DFT results

DFT-HSE06 gives the (100) facet of PdSrSi₃ (No. 107) (8.5 Å thick film) a vacuum work function of 3.89 eV.
rev-vdW-DF2 predicts that the (100) surface of HfPdGa2 (Pnma) (13.0 Å film) has a vacuum work function of 4.49 eV.
DFT-PBEsol predicts that the (110) surface of Zr2NbPd (P4/mmm) (7.1 Å film) has a vacuum work function of 4.15 eV.
DFT-HSE06 predicts that the (010) surface of ScZnSn (Pnma) (8.6 Å film) has a vacuum work function of 4.27 eV.
DFT-r2SCAN gives the (10-10) surface of Ca2HfIr3 (P63/mmc) (14.7 Å film) a vacuum work function of 3.22 eV.
AM05 predicts that the (101) surface of ScGe (I41/amd) (7.6 Å film) has a vacuum work function of 2.46 eV.
LDA+SOC gives the (101) facet of In₂FeS₄ (No. 121) (4.9 Å thick film) a vacuum work function of 5.34 eV.
DFT-r2SCAN predicts that a (100) film of VCo4Ga3 (about 8 Å thick ({110} on the underlying cubic axes), with Ru for the outermost Co) has a vacuum work function of 4.79 eV.
DFT-r2SCAN predicts that the (001) facet of Sr₈N₄O (No. 216) (16.2 Å thick film) has a vacuum work function of 2.65 eV.
DFT-r2SCAN gives the (010) facet of NiY₂Ge (No. 11) (8.2 Å thick film) a vacuum work function of 3.25 eV.
DFT-r2SCAN predicts that a (100) film of SrB2C2 (about 8 Å thick ({110} on the underlying tetragonal axes), with Ga for the outermost B) has a vacuum work function of 4.25 eV.
DFT-PBEsol gives the (110) facet of In₄Eu (No. 12) (8.8 Å thick film) a vacuum work function of 3.70 eV.